Within r²SCAN+rVV10, the reaction Si-H* + SiH2(NEt2)2 → Si-SiH2(NEt2)* + HNEt2 (ligand exchange on a hydrogen-ended surface) on Si0.5Ge0.5 (100) (2x1, H termination, 1 H/dimer atom) (surface supercell of 1.22 nm²) (remark: one random arrangement of the alloy) is found to have a Si–Si distance for the bond formed in the reaction, in the product of 2.36 Å.